one Mo atom on free-standing pristine monolayer GaS by r2SCAN+rVV10 (remark: not checked against measurements; the top is a crossing of two electronic states; the highest hop lies on one face, not in the crossing; assumes that the spin changes freely) -> cross-layer diffusion barrier from the global-minimum site 2.36 eV
one In atom on substrate-free monolayer 1H-WSe₂ with one vacant W site by RPBE on r2SCAN+rVV10 geometries (remark: not checked against measurements; leaving the opening costs more) -> cross-layer diffusion barrier from the global-minimum site 1.32 eV
one Co atom on free-standing pristine monolayer InSe by r2SCAN+rVV10 (remark: not checked against measurements) -> cross-layer diffusion barrier from the global-minimum site 1.25 eV
lone Pb atom on free-standing defective graphene with a two-atom vacancy by RPBE on r2SCAN+rVV10 geometries (remark: not checked against measurements; the highest hop lies on one face, not in the crossing; leaving the opening costs more) -> cross-layer diffusion barrier from the global-minimum site 0.84 eV
single Mo atom on freestanding monolayer 1H-MoS₂ with a top-and-bottom S pair both substituted by O by HSE06+rVV10 on r2SCAN+rVV10 geometries (remark: not checked against measurements; assumes that the spin changes freely) -> cross-layer diffusion barrier from the global-minimum site 3.49 eV
one Rh atom on free-standing monolayer 1H-WS2 with one W vacancy by HSE06+rVV10 on r2SCAN+rVV10 geometries (remark: not checked against measurements; leaving the opening costs more) -> cross-layer diffusion barrier from the global-minimum site 4.14 eV
single Ru atom on free-standing monolayer 1H-MoTe₂ with one Te of the top layer substituted by O by r2SCAN+rVV10 (remark: not checked against measurements; assumes that the spin changes freely) -> cross-layer diffusion barrier from the global-minimum site 1.75 eV
one In atom on free-standing monolayer 1H-MoS2 with one Mo vacancy by RPBE on r2SCAN+rVV10 geometries (remark: not checked against measurements; leaving the opening costs more) -> cross-layer diffusion barrier from the global-minimum site 1.05 eV
one Y atom on substrate-free monolayer 1H-MoSe₂ with one vacant Mo site by HSE06+rVV10 on r2SCAN+rVV10 geometries (remark: not checked against measurements; leaving the opening costs more) -> cross-layer diffusion barrier from the global-minimum site 4.31 eV
Sc single atom on pristine GaS monolayer, free-standing by HSE06+rVV10 on r2SCAN+rVV10 geometries (remark: not checked against measurements; the highest hop lies on one face, not in the crossing; a lower state that displaces an atom of the sheet isn't counted) -> cross-layer diffusion barrier from the global-minimum site 1.45 eV
Cu/InSe monolayer with one upper-face Se monovacancy (one Cu atom, no substrate) by r2SCAN+rVV10 (remark: not checked against measurements; leaving the opening costs more) -> cross-layer diffusion barrier from the global-minimum site 1.16 eV
Pt single atom on pristine InSe monolayer, free-standing by rev-vdW-DF2 on r2SCAN+rVV10 geometries (remark: not checked against measurements) -> cross-layer diffusion barrier from the global-minimum site 1.88 eV
one Sn atom on free-standing monolayer 1H-TaS2 with one Ta vacancy by r2SCAN+rVV10 on rev-vdW-DF2 geometries (remark: not checked against measurements; leaving the opening costs more; noisy, as this method makes the sheet falsely magnetic) -> cross-layer diffusion barrier from the global-minimum site 1.22 eV
Ga/1T-SnS₂ monolayer with one upper-face S monovacancy (one Ga atom, no substrate) by RPBE on r2SCAN+rVV10 geometries (remark: not checked against measurements) -> cross-layer diffusion barrier from the global-minimum site 2.14 eV
one Mo atom on free-standing monolayer 1H-MoTe2 with one Mo vacancy by r2SCAN+rVV10 (remark: not checked against measurements; leaving the opening costs more) -> cross-layer diffusion barrier from the global-minimum site 6.99 eV
one Ga atom on free-standing monolayer 1H-WS2 with a vacancy of one W and three of its S neighbours (cut from the upper face) by r2SCAN+rVV10 (remark: not checked against measurements; leaving the opening costs more) -> cross-layer diffusion barrier from the global-minimum site 0.88 eV
one Al atom on free-standing pristine monolayer 1H-WSe2, at 6% biaxial tension by rev-vdW-DF2 on r2SCAN+rVV10 geometries (remark: not checked against measurements) -> cross-layer diffusion barrier from the global-minimum site 1.80 eV
single Mo atom on freestanding monolayer 1H-WSe₂ with one W and three adjacent Se atoms removed from the upper face by r2SCAN+rVV10 (remark: not checked against measurements; leaving the opening costs more) -> cross-layer diffusion barrier from the global-minimum site 1.30 eV
one Li atom on free-standing monolayer 1H-MoSe2 with a vacancy of one Mo and all its six Se neighbours by rev-vdW-DF2 on r2SCAN+rVV10 geometries (remark: not checked against measurements; the top is a crossing of two electronic states; the empty opening is metastable; assumes that the spin changes freely; leaving the opening costs more; this method shows no barrier at that structure) -> cross-layer diffusion barrier from the global-minimum site -0.04 eV
one Ti atom on defect-free freestanding single-layer 1H-MoTe₂ by HSE06+rVV10 on r2SCAN+rVV10 geometries (remark: not checked against measurements; assumes that the spin changes freely) -> cross-layer diffusion barrier from the global-minimum site 3.61 eV
single Rh atom on freestanding graphene with a divacancy whose 4 edge carbons each bind a single H by RPBE on r2SCAN+rVV10 geometries (remark: not checked against measurements; leaving the opening costs more) -> cross-layer diffusion barrier from the global-minimum site 0.86 eV
one Ir atom on substrate-free monolayer 1H-MoSe₂ with one vacant Mo site by r2SCAN+rVV10 (remark: not checked against measurements; leaving the opening costs more) -> cross-layer diffusion barrier from the global-minimum site 4.52 eV
Mo single atom on pristine GaSe monolayer, free-standing by HSE06+rVV10 on r2SCAN+rVV10 geometries (remark: not checked against measurements; the top is a crossing of two electronic states; assumes that the spin changes freely) -> cross-layer diffusion barrier from the global-minimum site 2.62 eV
one W atom on substrate-free monolayer 1H-MoTe₂ with one vacant Mo site by RPBE on r2SCAN+rVV10 geometries (remark: not checked against measurements; leaving the opening costs more) -> cross-layer diffusion barrier from the global-minimum site 7.54 eV